Computed values

Q: What does DD-PBE0 give for N_O in a-InGaZnO$_4$ (O site originally coordinated by two Ga (1.88, 1.96 Å), one Zn (2.08 Å) and one In (2.28 Å)) (remark: a learned potential made the glass; not checked against measurements, and a related check on crystals missed; one site in one model)?
A: The (-/+) defect level below the bottom of the conduction band is 1.15 eV and the (-/+) defect level above the top of the valence band is 2.45 eV.

Task: estimate the DFT (r2SCAN) result for one added water molecule (whole or as two hydroxyls) in amorphous In-Zn oxide (In:Zn = 1:3) (at a site beside a void where it rests at charge 0 as two hydroxyls, with O bonded to Zn at 2.05 Å, Zn at 2.10 Å, In at 2.15 Å, and O bonded to Zn at 2.04 Å, Zn at 2.08 Å, Zn at 2.10 Å, Fermi level at the conduction band minimum, against water vapour) (remark: a learned potential made the glass; not checked against measurements, and a related check on crystals missed; without dispersion; one site in one model).
Answer: formation energy in charge state 0 -0.84 eV

Task: estimate the DFT (r2SCAN) result for an In atom (bonded to 4 O; 3.87 Å from the defect) at interstitial H (charge -1; as H on metal; nearest metals In at 1.9 Å, In at 2.2 Å, In at 2.6 Å, In at 3.2 Å and In at 3.3 Å) in amorphous 10:1:1 indium-gallium-zinc oxide (remark: not checked against measurements; a learned potential made the glass; usually not the lowest form at this charge; without the cell's charged background, about 0.2 eV higher per unit of positive charge; with the core hole its sign may differ).
Answer: In 1s binding energy shift in the initial-state approximation, relative to the In mean in the pristine film -0.08 eV and initial-state In 1s core-level binding energy shift relative to the same atom in the defect-free structure -0.13 eV

Q: What does rev-vdW-DF2//r²SCAN+rVV10 give for Si(nPr)Cl3 adsorbed on hydroxylated monoclinic ZrO2(-111), with 4.5 bridging OH per nm² (coverage 0.75 per nm², intact) (remark: not checked against measurements; partly dissociated, with a bond stretched by over 18%; at best metastable, as a reacted form is lower in r2SCAN+rVV10; a bond of the surface opens)?
A: The E$_{ads}$ (negative for stable adsorption) is -1.64 eV.

Task: estimate the CCSD(T)//ωB97X-D3(BJ) result for the gas-phase ion-pair formation e⁻ + NHiPr → (CH3)2CNH⁺ + H⁻ + e⁻ (parent molecule: isopropylaminyl radical) (remark: not checked against measurements).
Answer: 0 K thermochemical limit for the reaction 9.39 eV

Task: estimate the DLPNO-CCSD(T)/CBS//B3LYP-D4 plus ωB97M-V/SMD solvation result for Si-O bond breaking by NH$_3$ in the water-solvated Si(CH$_3$)(OH)$_2$-OSiH$_3$ cluster model of a low-permittivity organosilicate (3 additional explicit water molecules, 1 M etchant, associative mechanism) (remark: this method missed its lab check).
Answer: Gibbs free energy barrier at 25 °C (largest rise from the reactants or any preceding minimum) 119.7 kJ/mol and lg(k/s⁻¹) per bond from Eyring theory at 25 °C and c(etchant) = 1 mol/L -8.2

Q: What does DFT (r2SCAN) give for polar orthorhombic (Pca21) ZrO2 with Ce on 6.25% of the cation sites ((001) film at -1% biaxial strain, one quasi-random Zr30Ce2O64 cell, single domain, axis 1 the long one and 3 along the polarization as counted from fluorite) (remark: not checked against measurements)?
A: The second-order elastic constant C11 is 384 GPa, the second-order elastic constant C22 is 387 GPa, the second-order elastic constant C33 is 390 GPa, the second-order elastic constant C23 is 138 GPa, the second-order elastic constant C13 is 120 GPa and the second-order elastic constant C12 is 162 GPa.

Q: What does rev-vdW-DF2 give for the reaction Ni(tmeda)(C2H5)Cl* → Ni(tmeda)(C2H4)Cl* + H* on Al/Ni-terminated NiAl(110) (tmeda: tetramethylethylenediamine) (remark: this method puts whole depositions too far uphill; a bond is so stretched that an adsorbate may be little more than its pieces)?
A: The energy change of the surface reaction, each species adsorbed on its own is -0.36 eV.

Q: What does r²SCAN+rVV10 give for the reaction Zr* + 4 F* + 4 SiH4(g) → Zr vacancy + ZrH4(g) + 4 SiH3F(g) at a top Zr atom (originally bonded to already come out onto the surface, 6.4 Å from its site, and has 6 F) on fluorinated ($\bar{1}$11)-oriented slab of monoclinic ZrO$_2$ with 18.0 × 10¹⁴ fluorine atoms per cm² (rebuilt surface structure, A$_{cell}$ = 1.33 nm²) (remark: this method missed its lab check on which materials etch; the surface has many rebuilt forms, and lower ones may exist; the surface is metastable, as it has a lower form)?
A: The energy of the overall reaction per atom removed is 7.59 eV.

Task: estimate the B2GP-PLYP-D3(BJ)//ωB97X-D3(BJ) result for the gas-phase dissociative electron attachment e⁻ + GeH3(NMe2) → GeH3⁻ + NMe2 (remark: not checked against measurements).
Answer: 0 K thermochemical limit for the reaction 1.54 eV

Task: estimate the transition-state theory on rev-vdW-DF2//r²SCAN+rVV10 result for the reaction [C2H3O2]* + Ru(C6H6)(chd) → [C2H3O2]Ru(C6H6)* + chd (Ru(C6H6)(chd) = (benzene)(1,3-cyclohexadiene)ruthenium) at a full inhibitor layer of acetic acid (bound by AcOH → C2H3O2* + ½ H2; 5.6 per nm²) on bare TiN(100) (1.78 nm² cell, gas at 10 Pa) (remark: not checked against measurements; a spectator ligand has slipped on or left its metal; with estimated vibrations).
Answer: Arrhenius activation energy for desorption of the gaseous product at 250 °C 0.38 eV and log10 of the desorption rate constant of the gaseous product in s⁻¹ at 250 °C 12.2

Task: estimate the r²SCAN-D4/SMD//B3LYP-D4 result for the aqueous cleavage of the Ge-Ge bond of GeH(SiH3)2-GeH3 (a cluster model of SiGe) by water (3 further explicit waters, in pure water, direct path with no adduct) (remark: this method missed its lab check; in ωB97M-V/SMD it lies below a neighboring minimum, so is no barrier from that side).
Answer: Gibbs energy ΔG of transition state 2 (transfer of hydrogen) relative to the infinitely separated reactants at 25 °C 149.8 kJ/mol